DFT results

formula  case  functional  remark  tension-positive in-plane stress of the strain-matched bulk in the direction of the 5.16 Å cell edge [GPa]  bulk in-plane stress normal to the 5.16 Å cell axis at the film's strain (negative if compressive) [GPa]  magnitude of σ<sub>xy</sub> in the identically strained bulk (x along the 5.16 Å cell edge, y in-plane) [GPa]  tensile (+) or compressive (−) surface stress along the cell's 5.16 Å axis [N/m]  surface stress f<sub>⊥</sub> (perpendicular to the 5.16 Å cell edge, positive for tension) [N/m]  shear surface stress along the 5.16 Å cell edge (absolute value) [N/m]
a free-standing (-101) film of 8 cation layers cut from monoclinic (P21/c) ZrO2  at -1.5% biaxial strain, bare  r2SCAN+rVV10  not checked against measurements  -4.70  -5.37  0.03  1.71  5.42  0.01